compound  symmetry  case  theory  remark  result
wurtzite BeO  -  Sb substitutional on Be  DD-RSH-CAM  -  distance between Sb and its nearest neighbor O in the -3 charge state 2.09 Å; Sb off-site displacement, q = -3 0.63 Å; distance between Sb and its nearest neighbor Be in the -5 charge state 2.31 Å; Sb off-site displacement, q = -5 0.13 Å
ferroelectric LiNbO3  R3c  Sb on Nb's site  HSE06  this charge state isn't settled  distance between Sb and its nearest neighbor O in the +4 charge state 1.88 Å; Sb off-site displacement, q = +4 0.20 Å; distance between Sb and its nearest neighbor O in the 0 charge state 1.94 Å; Sb off-site displacement, q = 0 0.10 Å; distance between Sb and its nearest neighbor O in the -2 charge state 2.11 Å; Sb off-site displacement, q = -2 0.01 Å
orthorhombic HfZrO₄  Cmmm  Sb substitutional on Zr  HSE06  -  distance between Sb and its nearest neighbor O in the +1 charge state 1.99 Å; Sb off-site displacement, q = +1 0.01 Å; distance between Sb and its nearest neighbor O in the -1 charge state 2.21 Å; Sb off-site displacement, q = -1 0.00 Å
inverse spinel Zn₂SnO₄  P4₁22  Sb substitutional on Sn  r2SCAN  -  distance between Sb and its nearest neighbor O in the +1 charge state 1.96 Å; Sb off-site displacement, q = +1 0.02 Å
ZnO  -  Sb substitutional on Zn  HSE06  -  distance between Sb and its nearest neighbor O in the +3 charge state 1.89 Å; Sb off-site displacement, q = +3 0.03 Å; distance between Sb and its nearest neighbor O in the +2 charge state 1.96 Å; Sb off-site displacement, q = +2 0.01 Å; distance between Sb and its nearest neighbor O in the +1 charge state 2.01 Å; Sb off-site displacement, q = +1 0.30 Å